- amorphous InGaZnO4 (cooled at 270 K/ps), In atom (bonded to 6 O; 2.74 Å from the defect) at interstitial H (charge -1; as a hydroxyl; nearest metals Zn at 2.3 Å, In at 2.5 Å, In at 2.6 Å, In at 2.7 Å and In at 2.9 Å): r²SCAN (remark: not checked against measurements; a learned potential made the glass; metals trap two of the electrons, and in HSE06 such forms are almost never as stable as charge +1; without the cell's charged background, about 0.2 eV higher per unit of positive charge; with the core hole its sign may differ) initial-state In 1s core-level shift (CLS) from the mean In binding energy in the defect-free film 0.25 eV, initial-state In 1s core-level binding energy shift relative to the same atom in the defect-free structure 0.10 eV